DFT results

Calculations on the initial uptake of tricarbonyl(2,3-dimethylbutadiene)ruthenium with no inhibitor on bare Ru(0001) versus amorphous Si2N2O with 1.7 NH2, 3.4 OH and 3.4 NH per nm² (precursor at 10 Pa) with transition-state theory on r2SCAN+rVV10 (no better than guessing on published processes) (remark: this method missed its lab check on sticking probabilities; first steps on ideal surfaces, not a film's selectivity; one patch of a glass that a learned potential made; the slab has a lower form; this approach missed its lab check on selectivity; uptake on Ru(0001) may be too high) yield a log10 of the uptake rate on Ru(0001) over that on Si2N2O (150 °C) of 16.6, a log10 of the uptake rate on Ru(0001) over that on Si2N2O (250 °C) of 14.5 and a log10 of the uptake rate on Ru(0001) over that on Si2N2O (350 °C) of 13.0.